Computed values

Calculations on Ti2BiAlO6 (P4/mmm) (at 10 GPa) with SCAN yield a density of states within about 0.2 eV of the Fermi level of 0.084 states/eV per atom.
With PBEsol, we obtain for EuZn₂Ge₂ (P4/nmm, No. 129) (+4.5% (110) biaxial strain, out-of-plane dimension fixed) (remark: doubtful) a density of states within about 0.2 eV of the Fermi level of 0.502 states/eV per atom and a spin polarisation near the Fermi level of 56.04 %.